Simulation summary

Zn4As2IBr (space group I-4), -1.6% equibiaxial strain in (100) by DFT-r2SCAN -> unit-cell parameter c 11.71 Å, calculated density 4.973 g/cc, ⟨d_NN⟩ 2.466 Å, minimum first-shell coordination distance d_min of I 2.825 Å, maximum first-shell bond length around iodine 2.833 Å, strain component in the direction normal to (100) 1.921 %
Mg2Hg2Zn3Te7 (space group R3m) by DFT-PBEsol (remark: without LO-TO splitting) -> top zone-centre optical mode 277 cm^-1